Simulation summary

| Crystal | Symmetry | Method | Result |
|---|---|---|---|
| Pd5AgSe | P4/mmm | r2SCAN meta-GGA | enthalpy of formation -0.14 eV/atom |
| LaRuSi | I41md | DFT (PBE) | magnetic moment per atom 0.00 Bohr magnetons per atom |